[r2SCAN shifted to the HSE06 gap + spin-orbit coupling] Rb5I4Br (space group I4/mmm): threshold energy for direct absorption of 1 per micrometer = 4.65 eV, calculated E_onset − Eg = 0.08 eV, threshold energy for direct absorption of 10 per micrometer = 5.63 eV, direct optical absorption coefficient α at λ = 589 nm = 0.00 per μm, ideal solar conversion efficiency of a 0.5 micron thick PV cell without phonon-assisted absorption = 0.0 %
[r2SCAN shifted to the HSE06 gap] Rb2NaCo(CN)6 (space group P2_1/c, monoclinic): threshold energy for direct absorption of 1 per micrometer = 6.94 eV, calculated E_onset − Eg = 0.07 eV, threshold energy for direct absorption of 10 per micrometer = 7.72 eV, direct optical absorption coefficient α at λ = 589 nm = 0.00 per μm, ideal solar conversion efficiency of a 0.5 micron thick PV cell without phonon-assisted absorption = 0.0 %
[r2SCAN shifted to the HSE06 gap] Ca2OTe (space group P4/nmm): threshold energy for direct absorption of 1 per micrometer = 3.31 eV, calculated E_onset − Eg = 0.54 eV, threshold energy for direct absorption of 10 per micrometer = 3.79 eV, direct optical absorption coefficient α at λ = 589 nm = 0.00 per μm, ideal solar conversion efficiency of a 0.5 micron thick PV cell without phonon-assisted absorption = 2.5 %
[r2SCAN shifted to the HSE06 gap] KGd(CO3)2 (space group C2/c, monoclinic): threshold energy for direct absorption of 1 per micrometer = 6.23 eV, calculated E_onset − Eg = 0.09 eV, threshold energy for direct absorption of 10 per micrometer = 7.45 eV, direct optical absorption coefficient α at λ = 589 nm = 0.00 per μm, ideal solar conversion efficiency of a 0.5 micron thick PV cell without phonon-assisted absorption = 0.0 %